Calculated properties

With PBEsol+D3(BJ), we obtain for HgCu₂SiSe₄ in #121 (-1.5% biaxial strain in the (001) plane) a V/N of 21.3 Å3/atom.